Q: What does HSE give for ditellurium chloride in C2/m, monoclinic?
A: The calculated E_gap is 1.23 eV.